Computed values

DFT-r2SCAN predicts that CuCo2MnN (P4/mmm) has a states at the Fermi level per eV per atom of its element (Mn 3d) of 0.41, a states at the Fermi level per eV per atom of its element (Co 3d) of 0.92, a states at the Fermi level per eV per atom of its element (Cu 3d) of 0.16 and a states at the Fermi level per eV per atom of its element (N 2p) of 0.21.
DFT-r2SCAN gives TiSb2 (Pnma) a colour CIELAB (L*) of 80, a colour CIELAB (a*) of 0.00, a colour CIELAB (b*) of -1 and a colour CIELAB (C*) of 1.